Simulation summary

InSn (P4/mmm) (1 + 1 superlattice) was studied in GGA-PBEsol, where its density of electronic states g(E) within roughly 0.4 eV on either side of the Fermi level equals 0.516 states/eV per atom.

Within RPBE+D3, a 2D sheet of Bi$_2$Te$_3$ (parallel-stacked bilayer, Te on top of Bi) is found to have an interlayer binding energy E$_b$ of the two sheets of 0.268 J m-2.